r²SCAN+U run on Ti5O9 [P1] finished: density = 4.24 g/cm³ [experimental value: Ti5O9 (triclinic, P-1): density = 4.31 g/cm³ (X-ray density)]
r2SCAN run on SrCa3Al3Si5 [P-6m2] finished: bulk modulus = 61 GPa
r2SCAN run on NaLiCl2 [P3m1] finished: bulk modulus = 24 GPa
r2SCAN run on K2TeSe2 [Cmc21] finished: high-frequency dielectric constant ε∞ (r2SCAN) = 7.65
HSE06, on the structure from r²SCAN run on KAsP2O7 [P-1] finished: electronic contribution to the relative permittivity at the HSE06 level = 2.78
r²SCAN+rVV10 run on Tl3AsS3 [P2_13], temperature: 300 finished: lattice thermal conductivity along the most conductive direction at 300 K (BTE, r2SCAN) = 0.40 W/m-K, r2SCAN-BTE orientationally averaged lattice thermal conductivity at 300 K in the isotopically pure limit = 0.40 W/m-K, 4ph scattering rate Γ_4ph normalised by the total rate for heat-carrying modes at 300 K (BTE with r2SCAN force constants) = 17.5 %, r2SCAN BTE mean free path Λ50 at 50% thermal conductivity accumulation at 300 K = 7.3 nm, κ_lat along the a axis at 300 K from the phonon Boltzmann equation in r2SCAN = 0.40 W/m-K, κL along b at 300 K (r2SCAN, phonon BTE) = 0.40 W/m-K
PBEsol+U run on MnZrF6·5H2O [C2] finished: optical permittivity ε_opt = 2.38, lowest optical phonon frequency = 68 1/cm, highest optical phonon frequency for q → 0 including the nonanalytic term = 3535 1/cm, highest principal index of refraction = 1.56, largest principal value of Z*(Zr) = 4.97 e
r²SCAN0 run on Y3ScO6 [R-3] finished: ΔHf = -3.94 eV per atom
r2SCAN run on Sr2GaNbO6(110) [Fm-3m] finished: specific surface energy = 1.41 J m⁻²
r²SCAN, at 300 K with vibrations run on AlRhO3 [P63/mmc] finished: r2SCAN volume at 300 K including vibrational effects = 9.87 Å^3/atom
G0W0@r²SCAN (with r²SCAN's spin-orbit coupling added) run on Tl6Ti2O6Se [C2/m] finished: smallest direct bandgap in single-shot GW (G₀W₀) with spin–orbit effects = 2.46 eV, calculated minimum direct gap minus fundamental gap from G0W0 with spin-orbit coupling = 0.45 eV
r²SCAN+rVV10 run on Tm3As2S3(112) [I4/mmm] finished: work function Φ = 3.31 eV
r2SCAN run on FeGeSi(101) [Cmce], spin polarization neglected finished: specific surface energy = 1.47 J m⁻²
HSE06 run on OsAs4 [P2_1/c] finished: calculated Eg = 0.51 eV
Eliashberg theory (on r²SCAN's linear response, with PBEsol's spin-orbit correction) run on Ta2Nb6O [I4/mmm], spin-orbit: if heavy finished: ξ_clean (r²SCAN, incl. spin-orbit coupling correction, if any) = 191 nm, relative width of the superconducting gap distribution on the Fermi surface in r2SCAN, with any spin-orbit coupling correction = 38 %, electron–phonon coupling constant times mean square phonon energy (r2SCAN, including any spin–orbit correction) = 241 meV²
r²SCAN+rVV10 run on Pt3Hf4SnS16 [R-3m] finished: magnetic moment per atom = 0.00 Bohr magnetons per atom